Computed values

TeS2 (tellurium disulfide) in C2 by r2SCAN+rVV10 shifted to the HSE06 gap → n(589 nm) at 5° from the a axis 2.99, refractive index for 589 nm light polarised parallel to the b-axis 3.53, 589 nm index of refraction with vibration direction nearly normal to (001) 3.98